Calculated properties

alpha-quartz SiO2 (P3221), B on Si's site next to interstitial Na, charge +1, spin 1/2, about C1 symmetry, nucleus: Na with 6 O at 2.20 to 2.62 Å, part of the defect, 2.26 Å from the atom with the most spin / PBEsol on HSE06 geometries (remark: not fully relaxed; the isotropic part lacks core polarization) / isotropic part of the sodium-23 hyperfine tensor: -4.67 MHz / axial component (A∥ − A_iso)/2 of the sodium-23 hyperfine tensor: 0.86 MHz